| Crystal | Case | Functional | Remark | Result |
|---|---|---|---|---|
| β-Ga2O3 | Li_Ga–Zn_Ga pair, charge 0, spin 1/2, on the Ga site with 4 O at a mean 1.84 Å and the Ga site with 4 O at a mean 1.84 Å, about C1 symmetry, nucleus: Ga with 6 O at 1.96 to 2.09 Å, 3.28 Å from the atom with the most spin | r²SCAN on HSE06 geometries | the sign means little, as η is near 1 | ⁶⁹Ga quadrupole coupling constant -13.0 MHz |
| gallium nitride (GaN) | Ge_Ga–F_i pair, charge +1, spin 1/2, about C1 symmetry, nucleus: Ga with 4 N at 1.94 to 2.00 Å, 1.94 Å from the atom with the most spin | DD-PBE0 on HSE06 geometries | this charge is never the stable one | ⁶⁹Ga quadrupole coupling constant -17.9 MHz; ∫(ρ↑ − ρ↓) dV over the atom's Voronoi cell -0.006 electrons |